Relaxed structures from a DFT study of interstitial H near the interface of Si3N4 on GaN(1-100)

They can include metastable forms and reference structures, such as a clean host or a free molecule. Learned potentials proposed many of the starting structures, and made any amorphous part.

A periodic cell (Ga80H19N150Si50, charge -1), relaxed in r2SCAN:
299
Lattice="12.7344 0 0 0 10.3688 0 -0.7444 -0.0573 24.4299" pbc="T T T"
Ga 4.678 2.415 0.446
Ga 7.78 2.582 0.447
Ga 10.938 2.424 0.531
N 4.592 4.446 0.527
N 1.42 9.59 0.606
Ga 1.428 2.476 0.689
N 7.686 4.593 0.69
N 10.835 9.665 0.685
N 1.195 4.413 0.8
N 10.801 4.434 0.757
Ga 1.285 7.662 0.902
Ga 4.54 7.733 0.916
Ga 10.836 7.7 0.929
N 4.734 9.677 0.854
Ga 7.705 7.695 0.959
N 7.763 9.634 0.98
N 9.329 1.93 1.542
Ga 2.898 5.125 1.466
Ga 12.529 10.292 1.519
N 3.093 1.898 1.601
N 12.506 1.856 1.581
N 6.252 1.974 1.579
Ga 3.029 10.316 1.632
Ga 6.093 5.107 1.677
Ga 9.263 5.118 1.732
Ga 12.41 5.085 1.712
Ga 9.351 10.362 1.728
Ga 6.214 0.041 1.791
N 6.096 7.046 1.833
N 2.911 7.089 1.772
N 12.414 7.063 1.844
N 9.276 7.057 1.876
Ga 9.331 2.54 3.438
Ga 12.509 2.519 3.436
Ga 3.017 2.562 3.427
Ga 6.174 2.56 3.447
N 2.966 4.509 3.421
N 12.52 9.686 3.428
N 6.123 4.497 3.51
N 9.293 4.479 3.55
N 12.465 4.467 3.549
N 2.972 9.686 3.478
Ga 2.934 7.722 3.57
Ga 6.12 7.736 3.61
Ga 9.305 7.734 3.641
Ga 12.476 7.728 3.612
N 6.161 9.699 3.588
N 9.349 9.697 3.55
N 1.394 1.917 4.366
N 4.585 1.922 4.407
N 7.754 1.919 4.412
N 10.922 1.905 4.399
Ga 1.373 5.118 4.383
Ga 4.517 5.142 4.408
Ga 1.371 10.334 4.372
Ga 4.544 10.342 4.433
Ga 10.958 10.327 4.417
Ga 7.705 5.141 4.455
Ga 10.894 5.125 4.468
N 1.348 7.078 4.484
N 4.522 7.096 4.498
N 7.705 7.092 4.526
N 10.893 7.081 4.534
Ga 7.757 10.341 4.463
Ga 1.381 2.55 6.222
Ga 4.567 2.564 6.249
N 1.369 9.69 6.226
Ga 10.926 2.542 6.253
Ga 7.744 2.557 6.261
N 1.376 4.501 6.252
N 4.547 4.514 6.265
N 7.716 4.504 6.291
N 10.899 4.49 6.307
Ga 1.357 7.729 6.294
Ga 4.536 7.744 6.31
Ga 7.715 7.739 6.334
Ga 10.901 7.728 6.337
N 4.54 9.7 6.267
N 7.748 9.694 6.283
N 10.946 9.685 6.263
N -0.203 1.908 7.183
N 2.969 1.926 7.179
N 6.151 1.933 7.206
N 9.337 1.913 7.195
Ga -0.219 5.124 7.184
Ga 2.959 5.146 7.191
Ga 9.303 5.132 7.223
Ga 6.129 5.152 7.211
N 2.945 7.1 7.218
N 6.122 7.106 7.242
N 9.3 7.085 7.244
N 12.504 7.08 7.216
Ga -0.198 10.323 7.18
Ga 2.944 10.34 7.167
Ga 6.143 10.348 7.156
Ga 9.349 10.329 7.167
Ga -0.196 2.529 9.039
Ga 9.34 2.546 9.044
Ga 2.978 2.579 9.021
N -0.214 4.479 9.027
N 2.98 4.527 9.045
Ga -0.247 7.718 9.034
Ga 2.947 7.751 9.034
N -0.187 9.674 9.021
N 2.955 9.706 9.004
N 6.148 9.72 8.971
N 9.341 9.674 8.981
Ga 6.159 2.588 9.057
N 6.141 4.53 9.055
N 9.287 4.493 9.064
Ga 9.28 7.72 9.069
Ga 6.128 7.764 9.065
Ga 4.562 0.03 9.859
Ga 7.752 -0.022 9.866
Ga 10.907 5.089 9.94
N 10.886 7.042 9.931
N 1.347 7.087 9.937
Ga 10.932 10.284 9.904
N 1.415 1.904 9.984
N 7.756 1.941 9.994
N 10.944 1.87 9.964
N 4.55 1.988 10.001
Ga 1.374 5.127 9.952
Ga 4.571 5.171 10.004
Ga 7.704 5.151 10.036
N 4.529 7.123 9.972
N 7.689 7.102 10.032
Ga 1.393 10.319 9.983
N 7.757 9.683 11.634
N 4.612 9.779 11.632
N 10.897 4.396 11.745
Ga 1.292 7.733 11.738
N 10.945 9.583 11.686
Ga 1.456 2.522 11.826
Ga 10.972 2.454 11.819
N 1.404 4.466 11.777
Ga 10.829 7.641 11.751
Ga 4.486 7.821 11.768
N 1.428 9.691 11.846
Ga 7.797 2.596 11.854
Ga 4.562 2.672 11.861
N 7.656 4.548 11.899
N 4.607 4.619 11.873
Ga 7.648 7.759 11.885
Ga 6.223 0.05 12.534
N 6.17 1.971 12.642
N -0.305 6.957 12.618
Ga 9.357 10.144 12.619
N -0.098 1.85 12.744
Ga -0.238 4.959 12.699
N 2.853 7.103 12.689
Ga -0.231 10.245 12.748
N 9.38 1.734 12.786
Ga 9.331 4.96 12.781
Ga 2.941 5.168 12.754
N 9.268 6.944 12.759
Ga 3.135 10.336 12.756
N 5.999 7.372 12.922
N 3.033 1.929 12.97
Ga 6.119 5.301 13.036
H 6.159 2.147 13.649
N 3.839 9.172 14.132
H 11.961 9.901 14.136
Si 2.669 7.985 14.213
N 8.96 9.204 14.209
N -0.32 4.045 14.339
Si -0.296 7.417 14.285
Si 5.453 8.562 14.346
N 9.294 3.886 14.364
N 3.167 4.352 14.405
Si 9.278 7.547 14.437
N 6.367 9.979 14.362
Si 9.578 2.195 14.508
Si -0.106 2.385 14.453
Si 2.912 2.666 14.642
N 1.055 8.452 14.593
N 10.885 7.518 14.95
N 6.023 5.001 14.982
N 11.165 1.783 15.122
Si 7.87 10.05 15.185
N 1.4 2.156 15.385
N 0.293 6.284 15.401
Si 4.477 4.428 15.516
N 8.426 6.332 15.482
H 11.171 0.874 15.57
N 8.576 1.238 15.626
N 2.875 7.145 15.669
N 5.573 7.576 15.734
N 4.274 2.658 15.797
Si 9.179 4.69 15.849
Si -0.36 4.826 15.842
H 10.941 7.312 15.941
Si 6.765 6.318 16.028
Si 1.274 7.445 16.078
H 7.328 3.517 16.429
N 10.775 4.861 16.502
N 7.673 9.058 16.547
Si 4.192 7.121 16.673
H 6.694 8.833 16.696
N 2.224 0.12 16.868
N 8.246 3.57 16.871
N 4.264 5.378 16.974
Si 1.617 1.766 17.136
H 1.585 4.87 17.106
N 0.643 4.506 17.223
Si 8.648 1.896 17.303
Si 4.425 2.247 17.467
N 0.786 8.03 17.543
H 9.895 9.775 17.564
Si 1.032 9.732 17.827
N 6.615 6.264 17.878
Si 8.525 9.474 17.949
N 12.036 9.961 17.916
N 4.786 0.602 18.009
N 3.847 8.115 18.046
N 2.851 2.524 18.134
Si 10.856 5.354 18.113
Si 3.424 9.855 18.078
N 5.618 3.298 18.236
Si 5.374 5.098 18.241
N 7.736 0.676 18.309
N 0.232 2.012 18.258
N 10.1 2.129 18.275
N 10.898 7.05 18.285
Si 12.078 8.225 18.454
Si 11.503 1.057 18.706
Si 0.368 3.711 18.724
H 2.334 6.226 18.865
Si 6.2 0.284 19.03
N 9.329 5.142 18.967
N 8.459 8.083 18.959
N 11.577 4.244 19.228
N 2.078 9.865 19.207
Si 6.856 7.511 19.276
Si 9.975 3.533 19.419
Si 9.54 6.85 19.39
Si 3.433 7.034 19.394
N 6.038 9.01 19.409
N 4.771 5.879 19.688
Si 5.793 2.793 19.917
Si 2.758 2.902 19.861
N 1.572 4.18 19.893
H 7.537 4.339 19.876
N -0.139 8.383 20.053
H 5.322 8.935 20.13
N 11.052 0.461 20.358
N 5.987 1.186 20.504
N 4.31 3.309 20.502
Si 1.495 8.945 20.505
N 6.992 3.826 20.573
N 2.887 7.908 20.777
N 9.478 2.84 20.937
N 2.129 1.819 21.001
N 10.006 6.894 20.999
N 6.898 7.214 20.997
H 12.048 3.46 21.102
Si 4.748 4.846 21.113
H 10.746 6.211 21.198
Si 11.881 9.505 21.159
H 7.023 6.253 21.279
H 2.798 1.163 21.382
Si 1.705 5.036 21.429
N -0.606 2.543 21.522
Si 10.652 1.722 21.558
N 0.699 9.799 21.786
Si 8.046 3.235 21.877
N 3.323 5.3 21.858
Si 0.981 2.351 22.159
N 1.114 6.479 22.2
Si 5.888 1.007 22.298
Si 2.648 7.434 22.445
Si 9.797 7.82 22.387
Si 6.944 8.258 22.44
N 10.991 9.055 22.529
N 1.257 3.944 22.646
N 8.522 9.027 22.628
H 11.668 3.908 22.656
N 5.563 4.857 22.671
N 5.749 9.582 22.662
N 7.126 2.1 22.897
N 8.466 4.603 22.853
N 11.546 4.877 22.943
N 2.686 9.187 23.09
N 10.152 1.315 23.193
N 4.437 1.246 23.305
Si 4.043 5.314 23.435
Si 9.839 10.014 23.377
Si 1.217 10.079 23.368
Si 0.523 5.257 23.54
Si 6.992 5.322 23.51
Si 4.182 9.906 23.525
N 1.017 1.389 23.559
Si 10.001 5.149 23.58
N 3.827 6.984 23.632
N 6.911 7.021 23.642
N 9.89 6.813 23.728
H 0.012 6.811 24.064
H 1.906 5.705 24.17
H 6.958 9.838 24.425

A periodic cell (Ga80H19N150Si50, charge +1), relaxed in r2SCAN:
299
Lattice="12.7344 0 0 0 10.3688 0 -0.7444 -0.0573 24.4299" pbc="T T T"
Ga 4.686 2.418 0.454
Ga 10.947 2.441 0.536
Ga 7.79 2.59 0.46
N 4.559 4.463 0.531
N 1.426 9.601 0.604
Ga 1.47 2.516 0.657
N 1.297 4.561 0.692
N 7.695 4.605 0.703
N 10.843 9.689 0.693
N 10.832 4.456 0.755
N 4.734 9.69 0.843
Ga 1.278 7.682 0.916
Ga 10.838 7.723 0.937
Ga 4.558 7.75 0.944
Ga 7.716 7.714 0.97
N 7.771 9.652 0.98
N 9.343 1.948 1.541
Ga 12.541 10.329 1.524
N 3.096 1.924 1.594
N 12.55 1.914 1.551
N 6.254 1.986 1.572
Ga 2.953 5.128 1.584
Ga 3.033 10.335 1.64
Ga 9.356 0.01 1.743
Ga 6.108 5.125 1.696
Ga 9.281 5.135 1.749
Ga 12.448 5.138 1.701
Ga 6.22 0.05 1.795
N 2.915 7.081 1.751
N 6.107 7.062 1.841
N 9.285 7.074 1.879
N 12.418 7.098 1.85
Ga 12.526 2.538 3.437
Ga 3.024 2.557 3.447
Ga 9.342 2.555 3.449
N 2.971 4.51 3.441
N 12.529 9.716 3.419
Ga 6.183 2.568 3.456
N 6.13 4.506 3.513
N 12.494 4.489 3.515
N 2.978 9.695 3.469
N 9.308 4.494 3.552
Ga 2.938 7.732 3.573
Ga 6.131 7.749 3.627
Ga 12.48 7.758 3.624
N 6.167 9.711 3.584
N 9.357 9.712 3.555
Ga 9.313 7.75 3.652
N 1.403 1.929 4.366
N 4.593 1.929 4.407
N 7.763 1.931 4.409
N 10.94 1.925 4.39
Ga 1.373 5.139 4.408
Ga 4.536 5.153 4.433
Ga 1.379 10.346 4.382
Ga 4.553 10.348 4.442
Ga 10.965 10.345 4.425
Ga 10.913 5.141 4.465
Ga 7.718 5.153 4.467
N 1.355 7.096 4.482
N 4.524 7.106 4.494
N 7.714 7.103 4.53
N 10.905 7.096 4.534
Ga 7.764 10.352 4.473
Ga 1.389 2.559 6.235
N 1.377 9.701 6.226
Ga 4.575 2.571 6.26
Ga 7.751 2.567 6.269
Ga 10.938 2.554 6.258
N 1.383 4.511 6.255
N 4.553 4.521 6.272
N 7.725 4.513 6.294
N 10.914 4.503 6.297
Ga 1.365 7.742 6.305
Ga 7.723 7.75 6.346
Ga 10.909 7.74 6.346
Ga 4.541 7.753 6.32
N 4.545 9.708 6.269
N 7.753 9.703 6.285
N 10.955 9.697 6.263
Ga 6.149 -0.013 7.165
N -0.194 1.918 7.185
N 2.976 1.935 7.183
N 6.158 1.941 7.207
N 9.348 1.923 7.192
Ga -0.212 5.136 7.195
Ga 9.315 5.143 7.225
Ga 2.967 5.156 7.204
Ga 6.138 5.161 7.222
N 2.951 7.109 7.223
N 6.127 7.115 7.245
N 9.309 7.095 7.248
N 12.512 7.091 7.221
Ga -0.191 10.334 7.187
Ga 2.951 10.349 7.176
Ga 9.356 10.338 7.172
Ga -0.189 2.538 9.044
Ga 2.984 2.586 9.029
Ga 9.347 2.555 9.046
N -0.208 4.489 9.031
Ga -0.241 7.729 9.042
Ga 2.952 7.76 9.045
N -0.179 9.684 9.025
N 2.961 9.715 9.01
N 6.151 9.728 8.976
N 9.346 9.683 8.984
Ga 6.165 2.596 9.062
N 2.986 4.535 9.051
N 6.146 4.538 9.061
N 9.295 4.503 9.065
Ga 9.288 7.729 9.079
Ga 6.133 7.773 9.073
Ga 4.567 0.037 9.87
Ga 7.757 -0.013 9.869
Ga 10.914 5.099 9.945
N 1.352 7.097 9.949
N 10.895 7.051 9.943
Ga 10.937 10.293 9.905
N 1.421 1.912 9.989
N 7.763 1.949 9.995
N 10.95 1.879 9.965
N 4.556 1.996 10.007
Ga 1.38 5.137 9.957
Ga 4.577 5.18 10.011
Ga 7.71 5.16 10.038
N 4.534 7.131 9.983
N 7.694 7.111 10.038
Ga 1.398 10.327 9.99
N 7.757 9.692 11.638
N 4.614 9.785 11.646
Ga 1.295 7.743 11.749
N 10.95 9.593 11.689
Ga 1.46 2.534 11.826
Ga 10.975 2.466 11.816
N 10.904 4.409 11.753
N 1.408 4.479 11.784
Ga 10.837 7.651 11.763
Ga 4.488 7.828 11.777
Ga 7.8 2.605 11.852
Ga 4.57 2.682 11.864
N 4.609 4.629 11.883
N 7.66 4.558 11.903
Ga 7.65 7.769 11.89
N 1.433 9.7 11.858
Ga 6.227 0.06 12.54
N 6.175 1.981 12.646
Ga 9.359 10.156 12.613
N -0.094 1.862 12.747
Ga -0.234 4.974 12.701
N -0.297 6.974 12.654
N 2.852 7.117 12.713
Ga -0.231 10.257 12.742
Ga 3.138 -0.024 12.763
N 9.385 1.745 12.786
Ga 9.334 4.972 12.779
Ga 2.943 5.18 12.759
N 9.272 6.954 12.768
N 5.999 7.384 12.941
N 3.037 1.94 12.977
Ga 6.124 5.311 13.034
H 6.168 2.159 13.652
H 11.978 9.902 14.137
Si 2.667 8 14.232
N 3.835 9.19 14.163
N 8.967 9.219 14.208
N -0.291 4.06 14.349
Si -0.302 7.436 14.32
Si -0.105 2.395 14.447
N 9.301 3.897 14.366
N 3.162 4.363 14.418
Si 9.278 7.562 14.439
Si 5.452 8.574 14.355
N 6.368 9.991 14.373
Si 9.582 2.207 14.501
Si 2.919 2.674 14.635
N 1.055 8.465 14.646
N 6.021 5.017 14.992
N 10.876 7.532 14.976
N 11.17 1.797 15.127
Si 7.876 10.06 15.181
N 1.407 2.147 15.39
H 11.172 0.862 15.521
Si 4.477 4.441 15.517
N 0.267 6.311 15.47
N 8.428 6.34 15.496
N 8.582 1.249 15.626
N 2.878 7.151 15.691
N 4.277 2.667 15.803
Si 9.179 4.698 15.847
N 5.576 7.596 15.762
Si -0.359 4.826 15.851
Si 6.768 6.326 16.029
H 10.92 7.29 15.959
Si 1.284 7.452 16.109
H 7.33 3.528 16.436
N 10.778 4.849 16.512
N 7.69 9.065 16.546
Si 4.197 7.125 16.683
H 6.715 8.818 16.686
N 2.234 0.137 16.932
N 8.248 3.581 16.881
N 4.267 5.385 16.99
Si 1.616 1.807 17.127
H 1.6 4.84 17.096
N 0.662 4.468 17.221
Si 8.649 1.905 17.289
Si 4.437 2.262 17.46
N 0.842 8.046 17.612
H 9.909 9.789 17.568
Si 1.005 9.747 17.806
N 6.614 6.277 17.899
Si 8.537 9.482 17.942
N 12.036 9.954 17.937
N 4.795 0.611 18.016
N 2.86 2.529 18.145
Si 10.852 5.349 18.114
N 3.81 8.124 18.078
Si 3.476 9.85 18.051
N 5.624 3.302 18.243
Si 5.383 5.104 18.247
N 7.747 0.684 18.309
N 0.253 1.993 18.301
N 10.104 2.133 18.277
N 10.905 7.045 18.284
Si 12.082 8.21 18.464
Si 11.483 1.059 18.709
Si 0.37 3.715 18.73
H 2.341 6.194 18.807
Si 6.224 0.286 19.031
N 9.332 5.145 18.977
N 8.471 8.095 18.962
N 11.58 4.242 19.238
Si 6.87 7.523 19.274
N 2.061 9.912 19.305
Si 9.967 3.535 19.417
Si 9.541 6.854 19.388
Si 3.416 6.985 19.396
N 6.036 9.014 19.4
N 4.755 5.859 19.701
H 1.99 0.495 19.761
Si 5.805 2.788 19.911
Si 2.786 2.943 19.85
N 1.581 4.197 19.907
H 7.524 4.359 19.89
N -0.176 8.344 20.081
H 5.357 8.945 20.155
N 11.028 0.44 20.352
N 6.004 1.185 20.503
N 4.324 3.293 20.518
N 6.973 3.849 20.585
Si 1.43 8.842 20.566
N 2.795 7.804 20.791
N 9.464 2.841 20.937
N 2.162 1.787 20.972
H 12.073 3.388 20.986
N 9.981 6.896 21.007
N 6.882 7.225 20.998
Si 4.788 4.83 21.123
H 10.682 6.179 21.215
Si 11.843 9.497 21.171
H 7.082 6.275 21.278
H 2.933 1.383 21.511
Si 10.624 1.706 21.549
N -0.609 2.505 21.48
Si 1.747 4.994 21.467
N 0.676 9.774 21.797
Si 8.031 3.238 21.883
N 3.349 5.243 21.882
Si 0.962 2.312 22.131
Si 5.888 1.011 22.295
N 1.15 6.394 22.356
Si 9.778 7.824 22.395
Si 6.937 8.267 22.444
H 11.549 3.879 22.494
Si 2.635 7.424 22.508
N 10.978 9.052 22.545
N 1.215 3.91 22.642
N 8.513 9.035 22.642
N 5.581 4.85 22.691
N 5.736 9.586 22.656
N 7.119 2.103 22.902
N 8.448 4.608 22.857
N 11.448 4.829 22.856
N 2.685 9.17 23.08
N 10.154 1.322 23.188
N 4.409 1.257 23.276
Si 0.325 5.188 23.434
Si 4.078 5.289 23.446
Si 9.832 10.023 23.392
Si 1.214 10.067 23.378
N 1.034 1.382 23.54
Si 6.995 5.335 23.532
Si 4.178 9.917 23.52
Si 9.951 5.152 23.587
N 6.897 7.033 23.649
N 9.9 6.815 23.735
N 3.757 6.925 23.69
H 0.01 6.773 24.105
H 6.976 9.858 24.426

A periodic cell (Ga80H19N150Si50, charge -1), relaxed in r2SCAN:
299
Lattice="12.7344 0 0 0 10.3688 0 -0.7444 -0.0573 24.4299" pbc="T T T"
Ga 4.681 2.424 0.448
Ga 10.941 2.446 0.54
Ga 7.788 2.591 0.46
N 4.553 4.47 0.515
N 1.411 9.591 0.579
Ga 1.461 2.517 0.696
N 10.827 4.462 0.747
N 1.289 4.56 0.683
N 7.691 4.609 0.694
N 10.836 9.686 0.677
N 4.737 9.694 0.824
Ga 1.268 7.681 0.921
Ga 10.831 7.723 0.94
Ga 4.554 7.751 0.938
Ga 7.712 7.718 0.971
N 7.77 9.654 0.97
N 9.338 1.948 1.531
Ga 12.533 10.325 1.53
N 3.097 1.921 1.587
N 12.539 1.91 1.551
N 6.247 1.983 1.553
Ga 2.95 5.125 1.586
Ga 3.029 10.332 1.641
Ga 9.354 0.012 1.743
Ga 6.101 5.125 1.695
Ga 12.442 5.135 1.708
N 2.909 7.081 1.737
Ga 6.219 0.049 1.795
Ga 9.277 5.135 1.753
N 6.103 7.063 1.832
N 12.413 7.097 1.847
N 9.279 7.073 1.875
Ga 12.521 2.53 3.448
N 2.967 4.503 3.436
N 12.525 9.706 3.416
Ga 3.019 2.55 3.451
Ga 9.337 2.548 3.452
Ga 6.177 2.561 3.453
N 6.127 4.499 3.506
N 9.303 4.487 3.549
N 12.49 4.481 3.513
N 2.977 9.685 3.462
N 9.355 9.706 3.55
Ga 2.934 7.725 3.571
Ga 6.127 7.744 3.626
Ga 12.476 7.753 3.63
N 6.164 9.705 3.578
Ga 9.309 7.746 3.655
N 1.4 1.92 4.367
N 4.59 1.921 4.404
N 7.757 1.924 4.405
N 10.934 1.917 4.392
Ga 1.37 5.128 4.412
Ga 4.532 5.143 4.433
Ga 1.376 10.338 4.381
Ga 4.55 10.341 4.443
Ga 10.962 10.339 4.428
Ga 7.713 5.144 4.469
Ga 10.908 5.132 4.469
N 1.351 7.085 4.478
N 4.521 7.096 4.489
N 7.709 7.094 4.526
N 10.899 7.086 4.532
Ga 7.76 10.347 4.472
Ga 1.386 2.549 6.239
N 1.375 9.69 6.227
Ga 10.934 2.544 6.263
Ga 4.571 2.561 6.262
Ga 7.747 2.557 6.27
N 1.38 4.501 6.259
N 4.55 4.512 6.272
N 7.721 4.504 6.295
N 10.91 4.493 6.3
Ga 1.362 7.733 6.304
Ga 4.538 7.744 6.317
Ga 7.719 7.741 6.344
Ga 10.905 7.731 6.346
N 4.544 9.698 6.268
N 7.75 9.694 6.285
N 10.95 9.687 6.265
N -0.198 1.907 7.19
N 2.975 1.924 7.188
N 6.155 1.932 7.21
N 9.343 1.914 7.197
Ga -0.216 5.126 7.197
Ga 2.963 5.146 7.205
Ga 9.311 5.133 7.227
Ga 6.134 5.151 7.222
N 2.949 7.099 7.223
N 6.124 7.104 7.245
N 9.305 7.086 7.249
N 12.509 7.08 7.221
Ga -0.194 10.324 7.187
Ga 2.949 10.34 7.176
Ga 6.146 10.348 7.165
Ga 9.352 10.33 7.173
Ga -0.192 2.527 9.046
Ga 9.343 2.546 9.048
Ga 2.982 2.577 9.032
N -0.211 4.479 9.039
Ga -0.243 7.719 9.041
Ga 2.95 7.751 9.042
N -0.182 9.673 9.03
N 2.958 9.704 9.015
N 6.149 9.717 8.98
N 9.343 9.673 8.989
Ga 6.161 2.585 9.062
N 2.984 4.526 9.058
N 6.142 4.529 9.066
N 9.291 4.494 9.07
Ga 9.284 7.72 9.076
Ga 6.13 7.763 9.071
Ga 4.564 0.03 9.867
Ga 7.754 -0.021 9.868
Ga 10.909 5.09 9.944
N 10.89 7.042 9.945
Ga 10.935 10.285 9.904
N 1.419 1.903 9.997
N 7.76 1.94 10.002
N 10.947 1.869 9.973
N 4.554 1.987 10.015
Ga 1.377 5.128 9.957
Ga 4.573 5.172 10.012
Ga 7.707 5.152 10.038
N 1.35 7.086 9.95
N 4.532 7.123 9.987
N 7.691 7.102 10.044
Ga 1.396 10.32 9.99
N 7.755 9.685 11.645
N 4.612 9.78 11.649
Ga 1.294 7.737 11.743
N 10.947 9.587 11.696
Ga 1.462 2.527 11.828
Ga 10.972 2.458 11.816
N 10.9 4.401 11.759
N 1.405 4.472 11.792
Ga 10.833 7.645 11.757
Ga 4.487 7.823 11.775
Ga 7.797 2.599 11.851
Ga 4.564 2.676 11.864
N 4.607 4.625 11.893
N 7.656 4.552 11.912
Ga 7.645 7.761 11.888
N 1.431 9.693 11.864
Ga 6.223 0.058 12.539
N -0.303 6.967 12.649
Ga 9.357 10.149 12.614
N 6.173 1.977 12.653
Ga -0.237 4.967 12.698
N 2.85 7.111 12.716
Ga -0.232 10.251 12.743
Ga 3.134 -0.029 12.764
N 9.383 1.735 12.799
N -0.094 1.856 12.756
Ga 9.331 4.964 12.777
Ga 2.941 5.174 12.76
N 9.269 6.947 12.776
N 3.035 1.932 12.994
Ga 6.122 5.307 13.033
N 5.994 7.384 12.95
H 6.166 2.157 13.659
H 11.981 9.904 14.143
Si 2.668 7.996 14.229
N 3.837 9.185 14.166
N 8.97 9.216 14.218
Si -0.301 7.43 14.309
N 9.298 3.891 14.374
N -0.303 4.051 14.351
N 3.157 4.361 14.428
Si 9.28 7.557 14.44
Si 5.451 8.568 14.353
N 6.367 9.986 14.377
Si 9.582 2.201 14.503
Si -0.109 2.388 14.45
Si 2.914 2.669 14.639
N 1.054 8.459 14.637
N 6.022 5.009 15.004
N 10.879 7.527 14.977
N 11.167 1.792 15.139
Si 7.872 10.055 15.181
N 1.4 2.153 15.401
N 0.276 6.3 15.449
H 11.17 0.852 15.52
Si 4.474 4.438 15.521
N 8.428 6.337 15.506
N 8.578 1.246 15.631
N 2.876 7.152 15.693
N 4.278 2.663 15.804
Si 9.177 4.696 15.849
Si -0.362 4.826 15.844
N 5.578 7.591 15.764
Si 6.765 6.319 16.029
H 10.928 7.301 15.963
Si 1.278 7.452 16.098
H 7.328 3.53 16.443
N 10.777 4.851 16.514
N 7.686 9.067 16.552
Si 4.195 7.129 16.686
H 6.713 8.804 16.684
N 2.232 0.124 16.916
N 8.245 3.579 16.889
N 4.261 5.384 16.993
Si 1.611 1.771 17.125
H 1.592 4.852 17.094
N 0.652 4.487 17.225
Si 8.649 1.902 17.287
Si 4.441 2.243 17.453
N 0.816 8.03 17.589
H 9.909 9.787 17.572
N 6.616 6.272 17.905
Si 8.536 9.483 17.944
Si 1.037 9.732 17.853
N 12.049 9.955 17.934
N 4.786 0.604 18.018
N 2.857 2.527 18.133
Si 10.855 5.356 18.112
N 3.833 8.113 18.082
Si 3.438 9.85 18.101
N 5.614 3.299 18.241
Si 5.378 5.106 18.245
N 7.747 0.686 18.311
N 0.252 2 18.306
N 10.106 2.133 18.269
N 10.901 7.049 18.287
Si 12.083 8.215 18.458
Si 11.487 1.051 18.698
Si 0.36 3.715 18.719
H 2.33 6.204 18.827
Si 6.216 0.283 19.019
N 9.331 5.146 18.97
N 8.47 8.095 18.963
N 11.578 4.246 19.239
Si 6.871 7.522 19.271
N 2.079 9.882 19.27
Si 9.962 3.535 19.405
Si 9.54 6.854 19.386
Si 3.414 6.997 19.397
N 6.045 9.015 19.403
N 4.744 5.848 19.7
Si 2.805 2.994 19.793
Si 5.801 2.782 19.903
N 1.579 4.198 19.904
H 7.51 4.362 19.881
N -0.16 8.349 20.075
H 5.355 8.945 20.148
N 11.017 0.432 20.335
H 1.887 0.945 20.487
N 6 1.184 20.491
N 4.313 3.285 20.519
Si 1.464 8.89 20.516
N 6.961 3.85 20.577
N 2.806 7.812 20.799
N 9.455 2.841 20.921
N 2.187 1.789 21.003
H 12.06 3.382 20.972
N 9.981 6.888 21.002
N 6.878 7.22 20.992
Si 4.788 4.831 21.124
H 10.674 6.164 21.213
Si 11.854 9.498 21.156
H 7.071 6.271 21.277
N -0.62 2.49 21.449
Si 10.602 1.689 21.528
Si 1.744 5.014 21.465
H 2.987 1.506 21.599
N 0.688 9.826 21.764
Si 8.024 3.239 21.877
N 3.345 5.215 21.882
Si 0.894 2.34 22.189
Si 5.886 1.009 22.28
N 1.152 6.404 22.356
Si 9.787 7.821 22.388
Si 6.942 8.266 22.439
H 11.532 3.888 22.488
Si 2.623 7.457 22.507
N 10.991 9.047 22.531
N 1.2 3.923 22.627
N 8.521 9.031 22.618
N 5.739 9.588 22.647
N 5.58 4.862 22.682
N 8.444 4.613 22.843
N 11.44 4.839 22.837
N 7.111 2.105 22.883
N 2.673 9.189 23.068
N 4.381 1.262 23.22
N 10.147 1.312 23.159
Si 0.31 5.213 23.443
Si 4.074 5.3 23.441
Si 9.838 10.018 23.382
Si 1.195 10.07 23.372
Si 6.994 5.339 23.531
Si 4.175 9.921 23.508
N 1.01 1.388 23.554
Si 9.946 5.155 23.586
N 6.9 7.037 23.643
N 9.901 6.818 23.729
N 3.755 6.94 23.669
H -0.028 6.738 24.115
H 6.978 9.866 24.419
